{"formula": "monoclinic Ge3 La3 Ni1", "sg": "C2/m", "xc": "r²SCAN", "log moment slope with log volume": 0.12, "hydrostatic bulk modulus [GPa]": 68.0}
{"formula": "monoclinic C10H12N6O2", "sg": "P2_1/c", "xc": "r2SCAN+rVV10", "bulk modulus [GPa]": 17}
{"formula": "monoclinic Sb1 Se3 Sn1", "sg": "P2_1/m", "xc": "r2SCAN+rVV10", "mean interband ε2 from 800 to 2500 nm": 8.6}
{"formula": "Y2Ni2Au", "sg": "Cmmm", "xc": "r²SCAN", "nearest neighbours (Ni–Ni) [Å]": 2.35, "nearest neighbours (Ni–Au) [Å]": 2.71, "nearest neighbours (Y–Ni) [Å]": 2.81}
{"formula": "Sc2AuSi2", "sg": "P4/mbm", "xc": "r²SCAN", "formation energy [eV per atom]": -0.82}
{"formula": "tetragonal Cu3 Ga4 In1 Y2", "sg": "P-4m2", "xc": "r²SCAN", "absorption of a small sphere in water (400 to 700 nm) [μm²/μm³]": 17, "absorption of a small sphere in water (700 to 1350 nm) [μm²/μm³]": 6.9}
{"formula": "V3Ni12Ga", "sg": "P4/mmm", "xc": "r²SCAN", "nearest neighbours (V–Ni) [Å]": 2.44, "nearest neighbours (Ni–Ni) [Å]": 2.47, "nearest neighbours (Ni–Ga) [Å]": 2.49}
{"formula": "Bi2O2(C4O4)", "sg": "C2/m", "xc": "r2SCAN+rVV10", "nearest neighbours (C–O) [Å]": 1.25, "nearest neighbours (Bi–O) [Å]": 2.12}